Relaxed structures from a DFT study of N on Si's site at the perfect screw dislocation in SiC (F-43m)

They can include metastable forms and reference structures, such as a clean host or a free molecule. Learned potentials proposed many of the starting structures, and made any amorphous part.

The defect in the dipole's cell (C288NSi287, charge +1), relaxed in r2SCAN:
576
Lattice="16.3671 -15.1168 1.5399 15.8743 15.1168 -1.5401 0 0 12.3218" pbc="T T T"
Si 23.143 7.87 -0.75
C 10.646 7.189 -0.566
C 21.339 7.276 -0.596
Si 10.642 5.304 -0.515
Si 12.419 7.833 -0.454
Si 19.551 10.428 -0.459
C 14.232 4.71 -0.38
C 19.567 4.767 -0.442
Si 16.001 5.363 -0.381
C 15.993 7.249 -0.437
Si 17.769 7.897 -0.444
C 12.42 9.715 -0.431
C 17.768 9.781 -0.398
Si 14.19 10.369 -0.358
Si 14.26 2.82 -0.27
C 14.176 12.248 -0.251
Si 15.938 12.911 -0.221
C 10.923 -0.393 0.049
Si 31.344 0.302 0.017
Si 23.099 0.42 -0.029
C 15.882 14.793 -0.028
Si 4.424 0.369 0.068
C 19.769 -2.805 0.313
Si 10.877 -2.283 0.296
C 4.375 2.248 0.297
Si 27.688 2.778 0.325
Si 21.543 -2.155 0.37
C 25.905 2.116 0.414
C 9.126 -2.992 0.523
Si 6.148 2.869 0.503
Si 9.094 -4.82 0.601
C 6.146 4.755 0.583
C 23.404 -5.345 0.668
Si 24.057 5.346 0.695
C 24.053 7.232 0.738
C 7.28 -5.364 0.841
Si 7.939 5.339 0.816
C 7.947 7.228 0.772
Si 25.186 -4.742 0.912
C 22.25 4.787 0.922
Si 9.736 7.829 0.929
C 25.168 -2.82 0.992
Si 22.253 2.926 0.999
Si 20.453 7.91 0.988
C 20.456 9.799 1.035
Si 5.423 -2.135 1.144
C 8.271 -0.462 1.121
C 9.805 2.144 1.076
C 11.552 4.683 1.069
Si 13.328 5.325 1.136
Si 18.676 5.389 1.112
C 13.322 7.213 1.098
C 18.664 7.276 1.085
Si 15.091 7.867 1.133
Si 11.515 10.345 1.094
C 3.65 -2.799 1.201
Si 26.955 -2.25 1.216
C 20.485 2.258 1.215
Si 11.574 2.793 1.18
C 16.898 4.749 1.175
C 15.091 9.747 1.169
Si 16.866 10.401 1.169
C 15.161 2.197 1.307
Si 16.923 2.858 1.283
C 16.838 12.283 1.283
C 26.854 -0.377 1.458
C 18.746 -0.281 1.537
Si 1.754 0.34 1.549
Si 9.947 0.264 1.462
Si 15.223 0.308 1.512
Si 28.657 0.275 1.545
Si 20.483 0.365 1.452
C 13.472 -0.351 1.558
C 5.319 -0.256 1.576
C 15.412 -12.928 1.747
Si 13.518 -2.238 1.748
Si 17.178 -12.269 1.77
C 17.082 -2.831 1.768
Si 18.846 -2.17 1.785
C 28.604 2.156 1.809
Si 3.477 2.876 1.84
C 17.157 -10.382 1.877
Si 13.575 -9.797 1.915
Si 18.933 -9.734 1.939
Si 15.346 -7.259 1.918
C 15.336 -5.371 1.882
Si 17.111 -4.72 1.881
C 11.754 -2.89 1.852
C 11.792 -10.445 1.981
C 13.566 -7.908 1.954
C 18.93 -7.846 1.965
C 20.708 -5.316 2.016
Si 11.763 -4.775 1.958
Si 8.181 -2.25 2.01
Si 9.979 -7.288 2.121
Si 20.713 -7.207 2.063
C 9.983 -5.409 2.122
Si 22.498 -4.694 2.146
C 22.507 -2.792 2.053
Si 6.999 0.445 2.106
C 7.055 2.309 2.097
Si 24.979 2.803 2.097
C 24.976 4.694 2.161
Si 23.148 7.88 2.335
Si 6.376 -4.695 2.444
C 8.861 4.697 2.43
C 26.107 -5.409 2.47
C 6.385 -2.794 2.539
Si 23.118 0.445 2.486
C 23.171 2.309 2.495
Si 8.86 2.804 2.495
Si 21.355 5.396 2.505
C 10.64 7.205 2.517
C 21.346 7.28 2.498
Si 24.301 -2.249 2.582
C 19.57 4.771 2.649
Si 10.644 5.314 2.564
Si 12.416 7.838 2.615
Si 17.769 7.895 2.648
C 12.412 9.722 2.648
Si 19.549 10.423 2.62
C 27.877 -2.89 2.74
C 14.229 4.705 2.702
Si 15.999 5.361 2.712
C 15.992 7.246 2.701
C 17.767 9.778 2.683
Si 14.185 10.371 2.712
Si 2.73 -2.173 2.807
Si 29.639 -2.236 2.845
C 12.481 2.16 2.783
C 17.821 2.246 2.85
Si 14.252 2.813 2.811
Si 19.591 2.884 2.755
C 14.167 12.251 2.831
Si 15.932 12.912 2.86
C 29.597 -0.355 3.036
C 21.437 -0.253 3.016
Si 12.533 0.277 3.046
Si 17.868 0.349 3.047
C 10.731 -0.376 3.134
C 2.632 -0.293 3.056
C 16.125 -0.317 3.08
Si 26.069 0.265 3.131
Si 31.348 0.306 3.081
Si 4.367 0.361 3.14
C 15.869 14.794 3.057
C 18.078 -12.892 3.289
Si 14.504 -12.304 3.321
C 14.419 -2.865 3.304
Si 16.181 -2.206 3.273
C 14.479 -10.416 3.431
Si 16.256 -9.763 3.426
C 18.017 -5.337 3.448
Si 14.439 -4.752 3.414
C 19.769 -2.796 3.39
Si 10.834 -2.254 3.377
Si 21.541 -2.135 3.447
C 4.374 2.251 3.378
Si 27.699 2.79 3.416
C 19.831 -10.357 3.487
C 16.247 -7.875 3.459
Si 12.669 -7.287 3.512
Si 18.027 -7.227 3.489
C 12.665 -5.402 3.483
Si 19.796 -4.69 3.511
C 24.392 -0.462 3.47
C 25.926 2.142 3.517
Si 10.893 -9.811 3.568
Si 21.61 -9.726 3.628
C 10.886 -7.928 3.615
C 21.612 -7.844 3.638
C 9.045 -2.82 3.6
Si 6.139 2.925 3.594
Si 9.064 -4.744 3.679
C 6.143 4.786 3.671
Si 23.403 -7.246 3.798
C 23.406 -5.363 3.75
Si 24.056 5.339 3.773
C 24.058 7.229 3.815
C 7.276 -5.345 3.923
Si 7.946 5.347 3.9
C 7.955 7.233 3.861
Si 25.214 -4.819 3.99
C 22.258 4.757 4.008
Si 9.749 7.832 4.032
C 25.25 -2.992 4.069
Si 22.266 2.87 4.088
C 11.549 4.675 4.149
Si 20.445 7.91 4.078
C 20.449 9.793 4.118
Si 5.425 -2.156 4.221
C 9.788 2.118 4.178
Si 13.325 5.319 4.214
Si 18.674 5.39 4.201
C 13.319 7.21 4.173
C 18.639 7.274 4.187
Si 15.07 7.878 4.243
C 15.09 9.747 4.242
Si 11.511 10.34 4.182
Si 16.868 10.402 4.244
C 3.65 -2.809 4.28
Si 26.997 -2.282 4.296
C 20.491 2.253 4.295
Si 11.566 2.779 4.266
C 16.889 4.776 4.278
C 15.162 2.198 4.386
Si 16.92 2.864 4.374
C 16.841 12.283 4.361
C 27.045 -0.397 4.545
Si 20.542 0.371 4.524
C 13.471 -0.352 4.606
C 5.261 -0.29 4.633
C 18.779 -0.281 4.613
Si 1.752 0.34 4.639
Si 15.22 0.306 4.574
Si 28.742 0.267 4.634
Si 6.982 0.42 4.622
Si 9.902 0.24 4.72
C 15.413 -12.926 4.825
Si 17.179 -12.268 4.849
Si 13.514 -2.24 4.816
C 11.75 -2.895 4.91
C 17.086 -2.829 4.851
Si 18.852 -2.168 4.866
C 28.624 2.153 4.892
Si 3.476 2.876 4.923
C 17.157 -10.382 4.957
Si 13.579 -9.793 4.998
Si 18.932 -9.735 5.02
C 13.568 -7.906 5.037
C 18.926 -7.849 5.046
Si 15.348 -7.257 5
C 15.337 -5.369 4.965
Si 11.762 -4.779 5.026
Si 17.113 -4.718 4.963
C 11.799 -10.438 5.066
Si 20.708 -7.214 5.143
C 20.701 -5.327 5.094
C 22.487 -2.821 5.111
C 24.384 -0.471 5.146
Si 9.981 -7.291 5.183
C 9.98 -5.41 5.17
Si 22.487 -4.709 5.219
C 7.048 2.243 5.155
Si 24.96 2.797 5.18
C 24.967 4.692 5.243
Si 8.175 -2.3 5.267
Si 23.152 7.87 5.412
Si 6.367 -4.708 5.532
Si 24.294 -2.3 5.485
C 8.861 4.696 5.511
C 26.105 -5.409 5.583
C 6.366 -2.821 5.642
C 8.265 -0.47 5.608
C 23.162 2.242 5.598
Si 8.845 2.801 5.574
Si 10.655 5.31 5.646
Si 21.358 5.395 5.574
C 10.678 7.191 5.613
C 21.354 7.275 5.57
C 19.576 4.762 5.724
Si 12.463 7.848 5.697
C 12.416 9.714 5.727
Si 19.558 10.429 5.7
C 27.873 -2.9 5.846
Si 19.593 2.875 5.83
C 14.234 4.705 5.782
Si 15.984 5.367 5.829
Si 17.76 7.911 5.762
C 17.772 9.782 5.762
Si 14.19 10.311 5.791
Si 29.64 -2.262 5.945
Si 2.735 -2.168 5.885
C 12.501 2.167 5.864
C 17.824 2.231 5.924
Si 14.262 2.814 5.892
C 15.901 7.304 5.914
C 14.186 12.203 5.93
Si 15.937 12.894 5.94
Si 26.021 0.24 6.033
C 2.662 -0.288 6.14
C 21.379 -0.289 6.12
Si 12.617 0.278 6.125
Si 17.868 0.34 6.114
Si 23.099 0.418 6.131
C 15.882 14.78 6.135
C 10.924 -0.39 6.21
C 29.599 -0.375 6.156
C 16.112 -0.318 6.156
Si 31.345 0.298 6.181
Si 4.425 0.37 6.228
C 18.076 -12.892 6.371
Si 14.512 -12.301 6.404
C 14.41 -2.861 6.383
Si 16.175 -2.207 6.352
C 14.483 -10.415 6.512
Si 16.258 -9.763 6.507
C 16.248 -7.876 6.54
C 18.016 -5.341 6.529
Si 14.434 -4.75 6.495
C 19.769 -2.808 6.473
Si 10.877 -2.281 6.458
Si 21.543 -2.157 6.53
C 4.377 2.25 6.458
Si 27.688 2.776 6.487
C 19.831 -10.355 6.569
Si 10.887 -9.808 6.649
Si 12.665 -7.284 6.593
Si 18.026 -7.228 6.57
C 12.657 -5.396 6.564
Si 19.795 -4.696 6.591
C 25.906 2.115 6.575
Si 21.61 -9.717 6.718
C 10.879 -7.916 6.696
C 21.613 -7.835 6.722
C 9.127 -2.99 6.685
Si 6.151 2.871 6.664
C 6.15 4.758 6.744
C 23.403 -5.344 6.83
Si 9.095 -4.819 6.762
Si 23.407 -7.236 6.881
Si 24.062 5.345 6.855
C 7.957 7.232 6.933
C 24.061 7.232 6.899
C 7.282 -5.363 7.002
Si 7.945 5.343 6.977
Si 25.184 -4.741 7.074
C 22.256 4.785 7.082
Si 9.75 7.833 7.091
Si 20.469 7.909 7.146
C 25.167 -2.82 7.153
C 9.817 2.158 7.237
Si 22.256 2.924 7.159
C 11.583 4.718 7.231
C 18.682 7.272 7.244
C 20.46 9.799 7.195
Si 5.424 -2.135 7.305
C 8.275 -0.456 7.282
Si 11.59 2.807 7.342
C 16.908 4.735 7.337
Si 13.379 5.337 7.302
Si 18.687 5.382 7.272
C 13.508 7.281 7.274
N 15.103 7.863 7.296
C 15.092 9.544 7.317
Si 11.514 10.346 7.255
Si 16.872 10.348 7.326
C 3.648 -2.801 7.362
Si 26.953 -2.252 7.377
C 20.49 2.253 7.375
Si 16.93 2.844 7.446
C 16.817 12.243 7.444
C 15.164 2.195 7.469
C 26.853 -0.379 7.62
Si 9.953 0.271 7.624
Si 20.485 0.361 7.613
C 13.473 -0.35 7.719
C 5.319 -0.256 7.737
C 18.749 -0.289 7.697
Si 1.752 0.333 7.709
Si 15.225 0.304 7.673
Si 28.657 0.271 7.71
C 15.413 -12.932 7.91
Si 17.178 -12.27 7.932
C 17.082 -2.833 7.929
Si 13.518 -2.238 7.909
Si 18.847 -2.175 7.946
C 17.157 -10.383 8.039
C 15.335 -5.372 8.043
Si 17.111 -4.721 8.042
C 11.754 -2.889 8.013
C 28.604 2.153 7.972
Si 3.477 2.873 8
C 11.792 -10.447 8.142
Si 13.576 -9.798 8.077
Si 18.933 -9.734 8.101
C 13.566 -7.909 8.115
C 18.928 -7.846 8.127
Si 15.346 -7.26 8.08
Si 11.764 -4.775 8.119
Si 20.711 -7.206 8.225
C 20.707 -5.316 8.178
C 22.506 -2.792 8.214
Si 8.184 -2.247 8.171
Si 9.984 -7.288 8.282
C 9.984 -5.409 8.282
Si 22.497 -4.693 8.308
Si 7 0.447 8.267
C 7.059 2.312 8.257
Si 24.979 2.803 8.259
C 24.978 4.694 8.323
Si 23.155 7.879 8.494
C 26.109 -5.407 8.631
Si 6.381 -4.694 8.604
Si 23.117 0.446 8.648
C 8.872 4.704 8.589
C 6.386 -2.793 8.7
Si 24.3 -2.247 8.743
C 23.172 2.309 8.657
Si 8.865 2.809 8.657
Si 10.659 5.321 8.725
Si 21.362 5.394 8.664
C 10.683 7.211 8.659
C 15.907 7.313 8.672
C 21.357 7.278 8.654
C 19.578 4.764 8.804
Si 15.983 5.366 8.828
Si 12.469 7.858 8.789
Si 17.761 7.909 8.761
C 12.412 9.727 8.812
C 17.773 9.778 8.844
Si 19.556 10.423 8.781
C 27.876 -2.892 8.901
C 12.483 2.163 8.945
Si 19.596 2.878 8.913
C 14.231 4.701 8.865
Si 14.186 10.324 8.883
Si 29.641 -2.251 9.007
Si 2.723 -2.193 8.967
C 17.828 2.232 9.005
Si 14.255 2.807 8.974
C 14.175 12.22 8.975
Si 15.93 12.899 9.021
C 29.597 -0.366 9.197
C 2.624 -0.308 9.216
C 16.126 -0.319 9.241
C 21.437 -0.254 9.178
Si 12.534 0.277 9.208
Si 17.872 0.341 9.206
Si 31.347 0.299 9.242
C 15.867 14.785 9.217
C 10.732 -0.375 9.295
Si 26.067 0.266 9.291
Si 4.363 0.353 9.301
Si 16.182 -2.208 9.434
C 18.078 -12.898 9.45
Si 14.503 -12.306 9.483
C 14.419 -2.866 9.465
Si 10.835 -2.253 9.537
C 4.372 2.246 9.538
C 14.478 -10.418 9.592
C 19.832 -10.359 9.648
Si 16.256 -9.764 9.588
C 16.246 -7.876 9.621
C 12.665 -5.402 9.644
C 18.016 -5.338 9.61
Si 14.439 -4.753 9.575
C 19.769 -2.796 9.552
Si 21.541 -2.135 9.609
C 24.391 -0.461 9.632
Si 27.698 2.792 9.576
Si 10.893 -9.81 9.729
Si 12.67 -7.287 9.673
Si 18.026 -7.227 9.65
Si 19.796 -4.69 9.672
C 25.925 2.143 9.678
Si 21.611 -9.726 9.788
C 10.888 -7.928 9.777
C 21.614 -7.844 9.797
Si 9.066 -4.744 9.839
C 9.046 -2.82 9.761
Si 6.138 2.923 9.755
C 6.145 4.784 9.83
C 23.407 -5.361 9.91
Si 24.056 5.34 9.935
Si 23.406 -7.245 9.956
C 7.963 7.234 10.01
C 24.058 7.229 9.977
C 7.278 -5.345 10.083
Si 7.948 5.347 10.058
Si 25.215 -4.816 10.151
C 25.249 -2.99 10.229
Si 22.266 2.87 10.25
C 22.259 4.757 10.17
Si 9.758 7.834 10.184
Si 20.443 7.908 10.218
C 9.787 2.119 10.339
C 11.55 4.676 10.31
Si 18.672 5.387 10.345
C 13.32 7.212 10.342
C 18.634 7.271 10.304
Si 15.072 7.881 10.343
C 20.449 9.79 10.277
C 3.649 -2.812 10.441
Si 5.425 -2.158 10.382
Si 11.566 2.779 10.429
C 16.889 4.771 10.394
Si 13.326 5.32 10.381
C 15.091 9.749 10.412
Si 11.514 10.344 10.352
Si 16.87 10.402 10.412
Si 26.996 -2.28 10.456
C 15.161 2.197 10.545
C 20.491 2.254 10.457
Si 16.92 2.862 10.514
C 16.841 12.283 10.522
C 27.044 -0.395 10.704
Si 15.22 0.305 10.735
Si 20.542 0.372 10.686
C 13.471 -0.353 10.767
C 5.259 -0.293 10.794
C 18.779 -0.28 10.775
Si 1.749 0.333 10.801
Si 28.739 0.273 10.79
Si 6.979 0.417 10.783
Si 9.901 0.24 10.882
C 15.412 -12.931 10.985
Si 17.178 -12.272 11.01
C 17.086 -2.829 11.013
Si 13.514 -2.241 10.977
Si 18.852 -2.167 11.028
C 17.157 -10.385 11.118
C 15.337 -5.369 11.126
Si 17.113 -4.718 11.125
C 11.75 -2.896 11.07
C 28.622 2.157 11.05
Si 3.475 2.873 11.084
C 11.798 -10.437 11.227
Si 13.578 -9.793 11.159
Si 18.933 -9.737 11.18
C 13.568 -7.905 11.198
C 18.927 -7.85 11.207
Si 15.347 -7.257 11.162
Si 11.762 -4.78 11.187
Si 9.981 -7.291 11.344
Si 20.709 -7.214 11.302
C 9.981 -5.41 11.331
C 20.701 -5.326 11.256
C 22.487 -2.82 11.273
C 24.384 -0.47 11.307
C 7.044 2.24 11.316
Si 24.959 2.798 11.341
Si 22.488 -4.708 11.38
Si 8.175 -2.302 11.428
C 24.966 4.693 11.405
Si 24.294 -2.299 11.647
C 26.109 -5.406 11.741
Si 6.367 -4.71 11.693
Si 8.839 2.796 11.735
C 8.852 4.69 11.67
Si 21.351 5.397 11.733
C 6.366 -2.823 11.802
C 8.263 -0.472 11.768
C 23.161 2.243 11.76
C 27.874 -2.896 12.003
Si 2.736 -2.169 12.048
C 12.498 2.164 12.025
Si 19.588 2.881 11.989
Si 29.639 -2.252 12.095
C 17.818 2.241 12.079
Si 26.021 0.242 12.194
C 29.597 -0.365 12.304
C 2.661 -0.288 12.301
C 16.111 -0.316 12.317
C 21.378 -0.286 12.282
Si 12.617 0.276 12.285
Si 17.865 0.347 12.273
C 18.075 -12.896 12.531
C 14.41 -2.861 12.544
Si 16.175 -2.205 12.513
Si 14.511 -12.3 12.563
C 14.483 -10.414 12.672
C 19.832 -10.358 12.729
Si 16.258 -9.763 12.667
C 16.248 -7.876 12.701
Si 18.027 -7.228 12.73
C 12.657 -5.396 12.725
C 18.016 -5.34 12.69
Si 14.434 -4.75 12.656
Si 10.886 -9.807 12.81
Si 12.665 -7.283 12.754
Si 19.795 -4.695 12.752
Si 21.611 -9.719 12.878
C 10.878 -7.915 12.858
C 21.616 -7.837 12.88
Si 23.411 -7.237 13.037
